Simulation summary

cubic SnPo (space group F-43m, cubic) by SCAN+rVV10 -> electronic DOS in a window of about ±0.2 eV centered on the Fermi energy 0.402 states/eV per atom, mean Fermi speed 5.177 10⁵ m/s
Pt8Al (space group I4/mmm), -2% uniaxial strain along [001] by vdW-DF-C09 -> volume per atom 14.9 Å^3/atom
K2LiGaF6 (space group Fm-3m), at 7.5 GPa by r²SCAN -> electron band mass 0.74 m₀
FeIr3 (space group P63/mmc), on the lattice of WIr3 by LDA (VWN) -> magnetization M 0.67 μ_B/atom
orthorhombic Pd2P (space group Cmc21, orthorhombic) by r²SCAN -> formation energy per atom -0.45 eV atom⁻¹
rhombohedral Cu3K2RbAs2 (space group R-3m, rhombohedral) by PBEsol -> lowest zone-center optical phonon frequency (negative if imaginary) 59.17 cm^-1
tetragonal InV2Hf (space group P4/mmm, tetragonal) by PET-OMat-S (machine-learned potential) (remark: not the ground state) -> incompressibility 108 GPa
2H-tantalum ditelluride by r2SCAN+rVV10 (remark: doubtful: it includes the strain energy of another functional's geometry) -> formation energy per atom -0.39 eV atom⁻¹